Computed values

| Compound | Space group | Functional | Remark | Result |
|---|---|---|---|---|
| cubic Ba$_{2}$AgP | Fm$\bar{3}$m | r2SCAN+rVV10 | - | volume 30.4 Å³ per atom |
| tetragonal SmPaO$_{4}$ | I4$_{1}$/amd | r2SCAN (on a learned potential's structures, which DFT didn't relax again where its forces were small, with any size correction from that potential's own relaxations) | here with no correction for the supercell's size | migration barrier for interstitial Cu along the easiest path 2.17 eV |